Compound & Symmetry & Method & Result \\
\hline
CuAuSn & P4/nmm & LDA & atomic volume 19 Å^3/atom \\
Fe3Ni3Zn2C2 & Fmmm & HSE & density of states within about 0.4 eV of the Fermi energy 0.256 states/eV per atom; spin polarization ratio near the Fermi energy 7.77 %; maximum site-projected spin moment 2.944 μB \\
tetragonal LiO₄RbW & #82 & GGA-PBEsol & bulk modulus B 21 GPa \\
tetragonal AsHfY & #129 & PET-MAD-S 1.6 (machine-learned potential) & G_VRH 52.01 GPa; Young's modulus (Voigt–Reuss–Hill average) 129.2 GPa; elastic constant C11 128.1 GPa; elastic constant C12 79.44 GPa; elastic constant C13 43.11 GPa; elastic constant C33 163.8 GPa \\